First-principles data

Compound	Space group	Theory	Remark	Energy of mixing from HfZr2Se2Te4 and HfZr2S2Te4 in the Cm structure [meV/atom]
monoclinic HfZr2SeSTe4	Cm	LDA	doubtful: it includes the strain energy of another functional's geometry	1.050